DFT results

The (102) surface of Li2MgCl4 (P4122) was studied in r2SCAN+rVV10, where its surface energy per unit area equals 0.41 J m-2.
Within r2SCAN meta-GGA, the (001) surface of CaHgMo2O8 (I-4) is found to have a surface energy per unit area of 0.51 J m-2.
A (1 0 0) slab of MnAl₇Nb₇WO₃₂ (Pm, No. 6) was studied in r2SCAN meta-GGA, where its surface energy per unit area equals 1.33 J m-2.
A (0 0 1) slab of Ba₂₃Pt₁₁Au₂O₃₆ (Pm, No. 6) was studied in r2SCAN meta-GGA, where its surface energy per unit area equals 0.49 J m-2.
A (1 0 1) slab of PdInSn (Cmce, No. 64) was studied in r2SCAN meta-GGA, where its surface energy per unit area equals 0.85 J m-2.
Within r2SCAN meta-GGA, a (2 1 1) slab of ordered Hf₀.₅Zr₀.₅Ru (Fm3̄m, No. 225) is found to have a surface energy per unit area of 2.57 J m-2.
Within r2SCAN meta-GGA, a (1 0 0) slab of orthorhombic perovskite bismuth indate (Pna2₁, No. 33) is found to have a surface energy per unit area of 0.92 J m-2.
A (0 0 1) slab of Hf₃TiPoTe (P4mm, No. 99) was studied in DFT-LDA, where its surface energy per unit area equals 0.17 J m-2.
Within r2SCAN meta-GGA, a (1 1 2) slab of LaAcCoAlO₆ (P4/nmm, No. 129) (no spin) is found to have a surface energy per unit area of 1.88 J m-2.
Within DFT (PBEsol), a (2 0 1̄) slab of Y₂GaSn (P2₁/m, No. 11) is found to have a surface energy per unit area of 1.18 J m-2.
A (1 0 0) slab of Ca₆Au₅ (Immm, No. 71) was studied in r2SCAN meta-GGA, where its surface energy per unit area equals 0.69 J m-2.
A (0 0 1) slab of Mg₃HfSn₄I₁₈ (C2, No. 5) was studied in r2SCAN meta-GGA, where its surface energy per unit area equals 0.02 J m-2.
Within r2SCAN meta-GGA, a (2 2 1̄) slab of Ta₂FeOsAl₂ (C2/m, No. 12) is found to have a surface energy per unit area of 2.48 J m-2.
Within r2SCAN meta-GGA, a (112̄8) slab of TiBeB (P6₃/mmc, No. 194) is found to have a surface energy per unit area of 3.16 J m-2.
A (0001) slab of KPrSe₂ (R3̄m, No. 166) was studied in r2SCAN+rVV10, where its surface energy per unit area equals 0.57 J m-2.
Within r2SCAN meta-GGA, the (211) surface of Fe3Zn2B (P4132) is found to have a surface energy per unit area of 2.12 J m-2.
The (001) surface of Lu4Pd3 (I4/mmm) was studied in r2SCAN+rVV10, where its surface energy per unit area equals 1.21 J m-2.
Within DFT (PBEsol), a (101̄0) slab of Ti₃WC₄ (P6₃/mmc, No. 194) is found to have a surface energy per unit area of 2.69 J m-2.
Within r2SCAN+rVV10, a (1 0 1) slab of As₂TeSe₂ (C2/m, No. 12) is found to have a surface energy per unit area of 0.24 J m-2.
Within r2SCAN+rVV10, a (011̄2) slab of Ba₃SnSi₃Se (R3c, No. 161) (remark: may be polar) is found to have a surface energy per unit area of 0.67 J m-2.
Within r2SCAN meta-GGA, a (0 0 1) slab of Pd₅AlTe₂ (I4/mmm, No. 139) is found to have a surface energy per unit area of 0.20 J m-2.
Within r2SCAN+rVV10, a (1 1̄ 0) slab of CaYSi₂Te₆ (P1̄, No. 2) is found to have a surface energy per unit area of 0.29 J m-2.
The (1-10) surface of Li3CuHgZnSnSiS8 (P1) was studied in r2SCAN meta-GGA, where its surface energy per unit area equals 0.31 J m-2.
Within r2SCAN+rVV10, the (100) surface of RbInTe2 (I4/mcm) is found to have a surface energy per unit area of 0.30 J m-2.